LDA on r2SCAN+rVV10 geometries predicts that a short-circuited W(110)/Hf0.5Zr0.5O2(001)/W(110) capacitor with a polar Pca2_1 film (8 cation planes thick, ordered alloy, bcc W strained to fit the film, abrupt single-domain model, polarization counted from cubic fluorite, with Al in place of all the outermost cations and 1/2 O removed for each outermost cation at its top interface, at the top electrode) (remark: the same calculation in r2SCAN+rVV10 missed its lab check; includes any change in the interface's bonding) has a Φn(P away from electrode) − Φn(P toward electrode) of 0.85 eV.
PBEsol on r2SCAN+rVV10 geometries gives a wurtzite Al0.67Sc0.33N (0001) film sandwiched between short-circuited SrO-terminated SrMoO3(001) electrodes (8 cation planes thick, ordered alloy with zigzag chains of the rarer cation, cubic perovskite SrMoO3 strained to fit the film, abrupt single-domain model) (remark: the same calculation in r2SCAN+rVV10 missed its lab check; an electrode reconstructed; sensitive to spin; carriers spilled into the film in r2SCAN+rVV10, so barriers and fields reflect a pinned band edge, not the interface; includes any change in the interface's bonding) a Φn(P away from electrode) − Φn(P toward electrode) of 2.37 eV.
LDA on r2SCAN+rVV10 geometries gives a shorted capacitor of polar (Pca21) HfO2 (001) between Ag(111) electrodes (8 cation planes thick, fcc Ag strained to fit the film, abrupt single-domain model, polarization counted from cubic fluorite) (remark: the same calculation in r2SCAN+rVV10 missed its lab check; includes any change in the interface's bonding) a Φn(P away from electrode) − Φn(P toward electrode) of 0.39 eV.
PBEsol with a finer k-mesh on r2SCAN+rVV10 geometries predicts that a shorted parallel-plate capacitor made of (0001)-oriented WZ Al0.67Sc0.33N and (001)-oriented, iridium-terminated IrAl electrodes (8 cation planes thick, ordered alloy with zigzag chains of the rarer cation, CsCl-type IrAl strained to fit the film, abrupt single-domain model) (remark: the same calculation in r2SCAN+rVV10 missed its lab check; the electrode is strained by up to 5.7%; includes any change in the interface's bonding) has a Φn(P away from electrode) − Φn(P toward electrode) of 0.43 eV.
r2SCAN+rVV10 predicts that a shorted capacitor of polar (Pca21) ZrO2 (001) between N-ended MoN(0001) electrodes (8 cation planes thick, NiAs-type MoN strained to fit the film, abrupt single-domain model, polarization counted from cubic fluorite) (remark: this method missed its lab check; the electrode is strained by up to 7.6%; an electrode reconstructed; includes any change in the interface's bonding) has a Φn(P away from electrode) − Φn(P toward electrode) of -1.50 eV, an n-type SBH difference between polarization states (away from minus toward the electrode, scaled to large film thickness) of -1.04 eV and an effective screening length of the metal–ferroelectric interface of -0.085 Å.
TASK on r2SCAN+rVV10 geometries predicts that a shorted capacitor of wurtzite Al0.67Sc0.33N (0001) on Ti-ended TiN(111) and under Ru(0001) (8 cation planes thick, ordered alloy with zigzag chains of the rarer cation, rock-salt TiN and hcp Ru strained to fit the film, abrupt single-domain model, at the top electrode) (remark: the same calculation in r2SCAN+rVV10 missed its lab check; the bottom electrode is strained by up to 5.6%; includes any change in the interface's bonding) has a Φn(P away from electrode) − Φn(P toward electrode) of 0.01 eV.
PBEsol with a finer k-mesh on r2SCAN+rVV10 geometries gives a short-circuited Mo(110)/Hf0.5Zr0.5O2(001)/Mo(110) capacitor with a polar Pca2_1 film (8 cation planes thick, ordered alloy, bcc Mo strained to fit the film, abrupt single-domain model, polarization counted from cubic fluorite, with 1/2 N added for each outermost cation at its top interface, at the top electrode) (remark: the same calculation in r2SCAN+rVV10 missed its lab check; includes any change in the interface's bonding) a Φn(P away from electrode) − Φn(P toward electrode) of -0.11 eV.
r2SCAN+rVV10 predicts that a shorted capacitor of wurtzite GaN (0001) between RhAl(110) electrodes (8 cation planes thick, CsCl-type RhAl strained to fit the film, abrupt single-domain model) (remark: this method missed its lab check; the electrode is strained by up to 7.4%; includes any change in the interface's bonding) has a Φn(P away from electrode) − Φn(P toward electrode) of -0.78 eV, an n-type SBH difference between polarization states (away from minus toward the electrode, scaled to large film thickness) of -0.76 eV and an effective screening length of the metal–ferroelectric interface of -0.025 Å.
spin-polarized r2SCAN+rVV10 on geometries relaxed without spin predicts that a (001)-oriented ferroelectric BaTiO3 film (P4mm) sandwiched between short-circuited VN(001) electrodes (17 cation planes thick, ending in TiO2, rock-salt VN strained to fit the film, abrupt single-domain model) (remark: the same calculation in r2SCAN+rVV10 missed its lab check; carriers spilled into the film in r2SCAN+rVV10, so barriers and fields reflect a pinned band edge, not the interface; includes any change in the interface's bonding) has a Φn(P away from electrode) − Φn(P toward electrode) of 0.11 eV.
LDA on r2SCAN+rVV10 geometries gives a shorted metal/GaN/metal structure ((0001)-oriented wurtzite film, Hf(0001) electrodes) (8 cation planes thick, hcp Hf strained to fit the film, single domain) (remark: the same calculation in r2SCAN+rVV10 missed its lab check; an interface reacted; includes any change in the interface's bonding) a Φn(P away from electrode) − Φn(P toward electrode) of -1.13 eV.
r2SCAN+rVV10 predicts that a short-circuited Mo(110)/ZrO2(001)/Mo(110) capacitor with a polar Pca2_1 film (6 cation planes thick, bcc Mo strained to fit the film, abrupt single-domain model, polarization counted from cubic fluorite) (remark: this method missed its lab check; the film is so thin that its interfaces distort its middle; includes any change in the interface's bonding) has a Φn(P away from electrode) − Φn(P toward electrode) of 0.11 eV, an n-type SBH difference between polarization states (away from minus toward the electrode, scaled to large film thickness) of 0.11 eV and an effective screening length of the metal–ferroelectric interface of 0.009 Å.
PBEsol with a finer k-mesh on r2SCAN+rVV10 geometries predicts that a (001)-oriented ferroelectric BaTiO3 film (P4mm) sandwiched between short-circuited TiC(001) electrodes (17 cation planes thick, ending in TiO2, rock-salt TiC strained to fit the film, abrupt single-domain model) (remark: the same calculation in r2SCAN+rVV10 missed its lab check; the electrode is strained by up to 8.2%; carriers spilled into the film in r2SCAN+rVV10, so barriers and fields reflect a pinned band edge, not the interface; includes any change in the interface's bonding) has a Φn(P away from electrode) − Φn(P toward electrode) of 0.80 eV.
PBEsol on r2SCAN+rVV10 geometries gives a shorted capacitor of tetragonal (P4mm) BaTiO3 (001) between RuO2-ended SrRuO3(001) electrodes (17 cation planes thick, ending in BaO, at -3% biaxial strain, cubic perovskite SrRuO3 strained to fit the film, abrupt single-domain model) (remark: the same calculation in r2SCAN+rVV10 missed its lab check; sensitive to the k-mesh; sensitive to spin; carriers spilled into the film in r2SCAN+rVV10, so barriers and fields reflect a pinned band edge, not the interface; includes any change in the interface's bonding) a Φn(P away from electrode) − Φn(P toward electrode) of 1.24 eV.
PBEsol on r2SCAN+rVV10 geometries gives a shorted metal/Al0.67Sc0.33N/metal structure ((0001)-oriented wurtzite film, Zr(0001) electrodes) (8 cation planes thick, ordered alloy with zigzag chains of the rarer cation, hcp Zr strained to fit the film, single domain) (remark: the same calculation in r2SCAN+rVV10 missed its lab check; an interface reacted; a band edge may be pinned at the Fermi level; includes any change in the interface's bonding) a Φn(P away from electrode) − Φn(P toward electrode) of -0.06 eV.
LDA on r2SCAN+rVV10 geometries gives a short-circuited Ru(0001)/Hf0.5Zr0.5O2(111)/Ru(0001) capacitor with a polar Pca2_1 film (6 cation planes thick, ordered alloy, hcp Ru strained to fit the film, abrupt single-domain model, polarization counted from cubic fluorite, with 1/2 H added for each outermost cation at its top interface, at the bottom electrode) (remark: the same calculation in r2SCAN+rVV10 missed its lab check; includes any change in the interface's bonding) a Φn(P away from electrode) − Φn(P toward electrode) of -0.17 eV.
PBEsol on r2SCAN+rVV10 geometries predicts that a BaTiO3(001) thin-film capacitor (polar tetragonal P4mm phase) with Ir-terminated IrAl(001) electrodes at zero bias (short circuit) (16 cation planes thick, ending in TiO2 below and BaO above, CsCl-type IrAl strained to fit the film, abrupt single-domain model, at the bottom electrode) (remark: the same calculation in r2SCAN+rVV10 missed its lab check; the electrode is strained by up to 6.2%; a band edge may be pinned at the Fermi level; carriers spilled into the film in r2SCAN+rVV10, so barriers and fields reflect a pinned band edge, not the interface; includes any change in the interface's bonding) has a Φn(P away from electrode) − Φn(P toward electrode) of 0.38 eV.
RPBE on r2SCAN+rVV10 geometries gives a (001)-oriented polar orthorhombic Hf0.5Zr0.5O2 film (space group Pca2_1) between two short-circuited RhAl(110) electrodes (8 cation planes thick, ordered alloy, CsCl-type RhAl strained to fit the film, abrupt single-domain model, polarization counted from cubic fluorite) (remark: the same calculation in r2SCAN+rVV10 missed its lab check; includes any change in the interface's bonding) a Φn(P away from electrode) − Φn(P toward electrode) of -0.38 eV.
PBEsol on r2SCAN+rVV10 geometries predicts that a shorted parallel-plate capacitor made of (0001)-oriented WZ Al0.67Sc0.33N and (111)-oriented, tantalum-terminated TaN electrodes (8 cation planes thick, ordered alloy with zigzag chains of the rarer cation, rock-salt TaN strained to fit the film, abrupt single-domain model) (remark: the same calculation in r2SCAN+rVV10 missed its lab check; the electrode is strained by up to 5.4%; a band edge is near the Fermi level in r2SCAN+rVV10, so carriers may spill into the film; includes any change in the interface's bonding) has a Φn(P away from electrode) − Φn(P toward electrode) of 0.66 eV.
TASK on r2SCAN+rVV10 geometries predicts that a shorted parallel-plate capacitor made of (0001)-oriented WZ AlN and (100)-oriented, oxygen-terminated IrO2 electrodes (8 cation planes thick, rutile IrO2 strained to fit the film, single domain) (remark: the same calculation in r2SCAN+rVV10 missed its lab check; an electrode reconstructed; an interface reacted; includes any change in the interface's bonding) has a Φn(P away from electrode) − Φn(P toward electrode) of 0.29 eV.
PBEsol on r2SCAN+rVV10 geometries gives a (001)-oriented ferroelectric PbTiO3 film (P4mm) sandwiched between short-circuited TiN(001) electrodes (16 cation planes thick, ending in TiO2 below and PbO above, rock-salt TiN strained to fit the film, abrupt single-domain model, at the bottom electrode) (remark: the same calculation in r2SCAN+rVV10 missed its lab check; the electrode is strained by up to 8.1%; sensitive to the k-mesh; carriers spilled into the film in r2SCAN+rVV10, so barriers and fields reflect a pinned band edge, not the interface; includes any change in the interface's bonding) a Φn(P away from electrode) − Φn(P toward electrode) of 0.29 eV.
LDA on r2SCAN+rVV10 geometries gives a shorted GaN thin-film capacitor (wurtzite structure, (0001) orientation) with ZrB2(0001) electrodes terminated by boron (8 cation planes thick, AlB2-type ZrB2 strained to fit the film, abrupt single-domain model) (remark: the same calculation in r2SCAN+rVV10 missed its lab check; sensitive to the k-mesh; a band edge is near the Fermi level in r2SCAN+rVV10, so carriers may spill into the film; includes any change in the interface's bonding) a Φn(P away from electrode) − Φn(P toward electrode) of -1.22 eV.
PBEsol with a finer k-mesh on r2SCAN+rVV10 geometries gives a shorted capacitor of tetragonal (P4mm) PbTiO3 (001) between RuO2-ended SrRuO3(001) electrodes (17 cation planes thick, ending in PbO, cubic perovskite SrRuO3 strained to fit the film, abrupt single-domain model, with Sr in place of all the outermost cations at its top interface, at the bottom electrode) (remark: the same calculation in r2SCAN+rVV10 missed its lab check; carriers spilled into the film in r2SCAN+rVV10, so barriers and fields reflect a pinned band edge, not the interface; sensitive to spin; a band edge is near the Fermi level in r2SCAN+rVV10, so carriers may spill into the film; includes any change in the interface's bonding) a Φn(P away from electrode) − Φn(P toward electrode) of 0.88 eV.
TASK on r2SCAN+rVV10 geometries predicts that a short-circuited Nb(110)/ZrO2(001)/Nb(110) capacitor with a polar Pca2_1 film (8 cation planes thick, bcc Nb strained to fit the film, abrupt single-domain model, polarization counted from cubic fluorite) (remark: the same calculation in r2SCAN+rVV10 missed its lab check; includes any change in the interface's bonding) has a Φn(P away from electrode) − Φn(P toward electrode) of 0.36 eV.
RPBE on r2SCAN+rVV10 geometries predicts that a short-circuited Cu(111)/wurtzite GaN(0001)/Cu(111) capacitor (8 cation planes thick, fcc Cu strained to fit the film, abrupt single-domain model) (remark: the same calculation in r2SCAN+rVV10 missed its lab check; includes any change in the interface's bonding) has a Φn(P away from electrode) − Φn(P toward electrode) of -0.09 eV.